First-principles data

Q: What does r²SCAN give for LiBe2As2 (P-3m1)?
A: The total magnetic moment per atom is 0.00 Bohr magnetons per atom.

Q: What does vdW-DF3-opt2 give for ilmenite-type ZnTiO3 (R-3)?
A: The total magnetic moment per atom is 0.00 Bohr magnetons per atom.

Task: estimate the r²SCAN result for CdSbAsO6 (P312, #149).
Answer: total magnetic moment per atom 0.00 Bohr magnetons per atom

Q: What does r2SCAN+rVV10 give for NHF6 (I-4m2, #119)?
A: The total magnetic moment per atom is 0.00 Bohr magnetons per atom.